DFT results

Task: estimate the PBEsol ΔSCF on r²SCAN+rVV10 geometries result for a surface Co atom (bonded to 9 Co, and to Cl and Mo of the adsorbate; 0.1 Å above the adsorbate-free surface's top heavy atom; one of 2 alike) beside the adsorbed product of the step MoCl3* → MoCl2* + Cl* (earlier: MoCl5 dissociates at its bond to Cl, then the fragment gives Cl to the face) on bare Co(0001) (coverage 1.19 per nm²) (remark: its lab check passed, but had no case like this; the product may have lower forms; about the mean of a spin-split line).
Answer: Co 2p3/2 core-level shift with respect to the substrate line -0.16 eV